Computed values

| Compound | Space group | Method | Remark | Mixing enthalpy with respect to C2/m Pb2SSe and C2/m Sn2SSe [meV/atom] |
|---|---|---|---|---|
| Sn3PbS2Se2 | #12 | DFT-HSE06 | doubtful: it includes the strain energy of another functional's geometry | 7.179 |